Ge2BiSb3Te4Se4 (space group Cm, #8) was studied in GGA-PBE (remark: doubtful: it includes the strain energy of another functional's geometry), where its formation energy equals -0.06 eV/atom.

In2GaAs3 (space group I-4m2, #119) was studied in revTPSS, where its calculated band gap equals 0.00 eV.

Ti3CN2 (space group P-3m1, #164) (+1% biaxial strain in the (11-20) plane) was studied in GGA-PBE, where its calculated band gap equals 0.00 eV.

Within GGA-PBEsol, YPd2Si2 (space group I4/mmm, #139) (on the lattice of YNi2Si2) is found to have a density of states within about 0.2 eV of the Fermi level of 0.433 states/eV per atom.

NaBH8O7 (space group P-1, #2) (-2% biaxial strain in the (001) plane) was studied in PBE+D3(BJ) (remark: doubtful), where its mean electron effective mass equals 2.60 m_e.

Within MACE-MPA-0 (machine-learned potential), W2MoSi6 (space group C2/m, #12) (+0.5% biaxial strain in the (010) plane) is found to have an energy relative to the unstrained cell of 1.245 meV/atom and a mean in-plane stress, positive in tension of 2.944 GPa.

Within GGA-PBE, LaY3O6 (space group P3m1, #156) is found to have a calculated smallest direct gap of 4.373 eV.

Pt3Ni2Ge2Si3 (space group Cmmm) was studied in r2SCAN+rVV10, where its volume equals 14.7 Å³/atom.